Calculated properties

MACE-MPA-0 (machine-learned potential) run on NiZnSb (space group F4̄3m), Au substitutional on Ni, 1 in 8 finished: substitution energy = 0.48 eV
SCAN run on LiSbTe₂ (space group P4̄2₁m), Br substitutional on Te, 1 in 16 (remark: doubtful: it includes the strain energy of another functional's geometry) finished: substitution energy = -0.91 eV
PBE run on ordered Sn₀.₆₂₅Ge₀.₃₇₅ (space group P4̄3m), P substitutional on Ge, 1 in 12 (remark: doubtful: it includes the strain energy of another functional's geometry) finished: substitution energy = 0.17 eV
PBE+D3(BJ) run on Hf₂SSeTe₂ (space group Cm), As substitutional on S (site 2 of 2), 1 in 4 finished: substitution energy = 2.09 eV
MACE-MPA-0 (machine-learned potential) run on TiGeSi (space group F222), Ga substitutional on Ge, 1 in 12 finished: substitution energy = 0.15 eV
PET-OMAD-S (machine-learned potential) run on HgTe (space group P3221), In substituting for Hg, 1 in 12 finished: substitution energy = -0.28 eV
r2SCAN run on SnGe₂SiO₈ (space group C2/m), Al substitutional on Sn, 1 in 4 (remark: doubtful) finished: substitution energy = -2.50 eV
r2SCAN run on ZrTiPt₂Si₂ (space group Pmn2₁), Sn substitutional on Si (next to 4 Pt, 3 Ti and 2 Zr), 1 in 8 finished: substitution energy = 1.75 eV
PBE run on ordered TiGe₀.₅Si₁.₅ (space group P2), Bi substitutional on Ge (site 1 of 2), 1 in 6 (remark: doubtful: it includes the strain energy of another functional's geometry) finished: substitution energy = 2.01 eV
r2SCAN+SOC run on BaPtSi₃ (space group I4mm), Rb substitutional on Ba, 1 in 5 (remark: doubtful: it includes the strain energy of another functional's geometry) finished: substitution energy = 2.32 eV
PBE run on ordered InP₀.₅Sb₀.₅ (space group R3m), Sn substitutional on Sb, 1 in 7 (remark: doubtful: it includes the strain energy of another functional's geometry) finished: substitution energy = 0.71 eV
r2SCAN run on ordered Ge₀.₂₅Si₀.₇₅ (space group P6̄m2), P substitutional on Si (site 1 of 3), 1 in 24 finished: substitution energy = 0.28 eV
MACE-MPA-0 (machine-learned potential) run on TaVC₂ (space group R3̄m), Mo substitutional on Ta, 1 in 7 finished: substitution energy = 1.32 eV
PBEsol run on PtBiSb (space group R3), Pb substitutional on Sb (site 2 of 2), 1 in 8 finished: substitution energy = 0.72 eV
r2SCAN+D3(BJ) run on MoVS₄ (space group P6̄m2), Fe substitutional on vanadium, 1 in 4 (remark: doubtful) finished: substitution energy = 1.95 eV
PBE run on ordered Hf₀.₅Ti₀.₅N (space group Pmmm), C substitutional on N (next to 2 Hf and 4 Ti), under +0.5% of biaxial strain in the (100) plane ({110} on the underlying cubic axes), 1 in 16 (remark: doubtful: it includes the strain energy of another functional's geometry) finished: substitution energy = 1.58 eV
r2SCAN run on AlTaO4 (space group C2/m), Cl substituting for O (site 1 of 4), 1 in 24 (remark: doubtful: it includes the strain energy of another functional's geometry) finished: substitution energy = 5.98 eV
PET-MAD-S 1.6 (machine-learned potential) run on TaWS4 (space group P-6m2), La substituting for Ta, 1 in 4 (remark: doubtful: it includes the strain energy of another functional's geometry) finished: substitution energy = 1.96 eV
MACE-MPA-0 (machine-learned potential) run on Zr₄MoC₅ (space group R3̄m), W substitutional on Zr (site 1 of 2), 1 in 12 finished: substitution energy = 1.93 eV
PET-MAD-S 1.6 (machine-learned potential) run on GeSb₂Te₄ (space group R3̄m), Sn substitutional on Sb, 1 in 8 finished: substitution energy = -0.32 eV
RPBE+D3 run on icosahedral boron arsenide (B₆As), Si substitutional on B (next to 6 B), 1 in 24 (remark: doubtful: it includes the strain energy of another functional's geometry) finished: substitution energy = 2.20 eV
revPBE run on Sn₂SiGe₃ (space group P3m1), Al substitutional on Sn (next to 4 Sn), 1 in 12 (remark: doubtful: it includes the strain energy of another functional's geometry) finished: substitution energy = -0.26 eV
rev-vdW-DF2 run on TaMoS₂Se₂ (space group P3m1), As substitutional on S (next to 3 Ta), 1 in 8 (remark: doubtful: it includes the strain energy of another functional's geometry) finished: substitution energy = 2.49 eV
revPBE+D3(BJ) run on B1 CaTe, S substitutional on Te, 1 in 16 finished: substitution energy = -0.97 eV
rVV10 run on Ge₃Sb₂Se₆ (space group Cm), Cd substitutional on Sb (site 1 of 2), 1 in 6 finished: substitution energy = -0.97 eV
PBE run on Sc₂InAl₂N₅ (space group R3m), Ge substitutional on In, 1 in 4 (remark: doubtful: it includes the strain energy of another functional's geometry) finished: substitution energy = 0.57 eV
MS2 run on MgZn₂O₃ (space group R3), Al substitutional on Zn (site 2 of 2), 1 in 8 (remark: doubtful: it includes the strain energy of another functional's geometry) finished: substitution energy = -2.68 eV
SCAN run on ordered Ge₀.₈₇₅Si₀.₁₂₅ (space group P3m1), P substitutional on Si, 1 in 4 (remark: doubtful: it includes the strain energy of another functional's geometry) finished: substitution energy = 0.42 eV
PBE run on hexagonal La₂O₃ (space group P3̄m1), N substitutional on O (4-fold site), 1 in 18 finished: substitution energy = 5.73 eV
PBEsol run on rhombohedral perovskite BaTiO₃, Fe substitutional on Ti, under -3% of biaxial strain in the (0001) plane, 1 in 7 finished: substitution energy = 6.32 eV
PET-OMAD-S (machine-learned potential) run on Ta₂Se₈I (space group I422), Te substitutional on I, 1 in 4 finished: substitution energy = 1.20 eV
LDA run on ScInN2 (space group P4/mmm), C substituting for N (next to 2 In and 4 Sc), 1 in 16 (remark: doubtful: it includes the strain energy of another functional's geometry) finished: substitution energy = 4.47 eV